First-principles data

The point defect Fᵢ in hexagonal cobalt carbodiimide in P6₃/mmc was studied in r2SCAN, where its single-atom fluorine binding energy in the host equals 0.37 eV, its partial atomic volume of a single added F atom equals 14.4 Å³ and its change in total magnetic moment of the cell on adding one F atom equals 1 μ_B.
The point defect Fᵢ in monoclinic TaTi₂C₂ in C2/c was studied in r2SCAN, where its single-atom fluorine binding energy in the host equals 3.66 eV, its partial atomic volume of a single added F atom equals 3.4 Å³ and its change in total magnetic moment of the cell on adding one F atom equals 0.00 μ_B.
Within r2SCAN, the point defect Fᵢ in hexagonal Zr₄SiC₃ in P6₃/mmc (remark: with the framework broken) is found to have a single-atom fluorine binding energy in the host of 3.92 eV.
The point defect Fᵢ in rhombohedral Ti₃N₂ in R3̄c was studied in r2SCAN, where its single-atom fluorine binding energy in the host equals 2.90 eV, its partial atomic volume of a single added F atom equals 4.1 Å³ and its change in total magnetic moment of the cell on adding one F atom equals 0.00 μ_B.
The point defect Fᵢ in orthorhombic ordered Hf₀.₅Ti₁.₅N in Amm2 was studied in r2SCAN, where its single-atom fluorine binding energy in the host equals 3.02 eV, its partial atomic volume of a single added F atom equals 3.6 Å³ and its change in total magnetic moment of the cell on adding one F atom equals 0.00 μ_B.
Within r2SCAN, interstitial F in NbSiO4 in I41/amd (remark: may include the filling of a band) is found to have a single-atom fluorine binding energy in the host of 1.70 eV.
Interstitial F in CoNi2 in Immm was studied in r2SCAN, where its single-atom fluorine binding energy in the host equals -0.99 eV, its partial atomic volume of a single added F atom equals 15.0 Å³ and its change in total magnetic moment of the cell on adding one F atom equals 0.74 μ_B.
Within r2SCAN, the point defect Fᵢ in orthorhombic ZrSc₂N₃ in Immm is found to have a single-atom fluorine binding energy in the host of 0.56 eV, a partial atomic volume of a single added F atom of 12.0 Å³ and a change in total magnetic moment of the cell on adding one F atom of 0.00 μ_B.
The point defect Fᵢ in monoclinic ZrHf₃N in Cm was studied in r2SCAN, where its single-atom fluorine binding energy in the host equals 3.90 eV, its partial atomic volume of a single added F atom equals 3.7 Å³ and its change in total magnetic moment of the cell on adding one F atom equals 0.00 μ_B.
The point defect Fᵢ in tetragonal Hf₅Si₄ in P4₁2₁2 was studied in r2SCAN, where its single-atom fluorine binding energy in the host equals 2.84 eV, its partial atomic volume of a single added F atom equals 9.0 Å³ and its change in total magnetic moment of the cell on adding one F atom equals 0.00 μ_B.
Within r2SCAN, the point defect Fᵢ in tetragonal Nb₄O₅ in P4₂/nmc (remark: may include the filling of a band) is found to have a single-atom fluorine binding energy in the host of 2.00 eV.
Within PBEsol, the point defect Fᵢ in tetragonal In₂Mg₆N in P4/mmm is found to have a single-atom fluorine binding energy in the host of 3.99 eV, a partial atomic volume of a single added F atom of 3.8 Å³ and a change in total magnetic moment of the cell on adding one F atom of 0.00 μ_B.
Within r2SCAN, interstitial F in Mo5B3 in I4/mcm is found to have a single-atom fluorine binding energy in the host of -1.02 eV, a partial atomic volume of a single added F atom of 9.8 Å³ and a change in total magnetic moment of the cell on adding one F atom of 0.00 μ_B.
The point defect Fᵢ in orthorhombic HfSc₃N₄ in Cmmm was studied in r2SCAN, where its single-atom fluorine binding energy in the host equals 0.70 eV, its partial atomic volume of a single added F atom equals 12.2 Å³ and its change in total magnetic moment of the cell on adding one F atom equals 0.00 μ_B.
Within r2SCAN, the point defect Fᵢ in rhombohedral ordered Zr₀.₇₅Ti₀.₂₅N in R3̄m is found to have a single-atom fluorine binding energy in the host of 0.09 eV, a partial atomic volume of a single added F atom of 11.4 Å³ and a change in total magnetic moment of the cell on adding one F atom of 0.00 μ_B.
Interstitial F in Li5As4 in C2/m was studied in PBEsol, where its single-atom fluorine binding energy in the host equals 3.83 eV, its partial atomic volume of a single added F atom equals 12.0 Å³ and its change in total magnetic moment of the cell on adding one F atom equals 0.00 μ_B.